{"formula": "Sn2ZrRuO6", "sg": "R3m", "xc": "PBEsol", "calculated band gap [eV]": 0.00}